First-principles data

Calculations on Sr2CrSO6 (space group I4/m) with PBE+U yield a calculated band gap on the k-point mesh, which may exceed the true gap (0 if below 0.1 eV) of 1.46 eV.

Calculations on tetragonal cesium potassium manganese fluoride CsK₂MnF₆ (space group I4/mmm) with DFT (r2SCAN) yield a calculated band gap on the k-point mesh, which may exceed the true gap (0 if below 0.1 eV) of 0.86 eV.

With DFT (PBE), we obtain for cubic hafnium nickel antimonide Hf₃Ni₃Sb₄ (space group I-43d) a calculated band gap on the k-point mesh, which may exceed the true gap (0 if below 0.1 eV) of 0.59 eV.

With DFT (r2SCAN), we obtain for Cs2Bi2Ni2O7 (space group P-3m1) a calculated band gap on the k-point mesh, which may exceed the true gap (0 if below 0.1 eV) of 1.35 eV.

Calculations on Ni2Zn2Ta2O9 (space group P-3c1) with PBE+U yield a calculated band gap on the k-point mesh, which may exceed the true gap (0 if below 0.1 eV) of 3.06 eV.

With DFT (PBE), we obtain for Zr5Fe2B2C5 (space group Cmmm) a calculated band gap on the k-point mesh, which may exceed the true gap (0 if below 0.1 eV) of 0.00 eV.

Calculations on tetragonal barium chromium tin oxide Ba₂CrSn₂O₈ (space group P4bm) with DFT (r2SCAN) yield a calculated band gap on the k-point mesh, which may exceed the true gap (0 if below 0.1 eV) of 0.11 eV.

Calculations on Bi3Fe2NiO9 (space group C2/m) with DFT (r2SCAN) yield a calculated band gap on the k-point mesh, which may exceed the true gap (0 if below 0.1 eV) of 0.00 eV.